{"compound": "Na3AsSe3", "space_group": "P213", "method": "r2SCAN+rVV10", "average volume per atom [Å³/atom]": 24.3}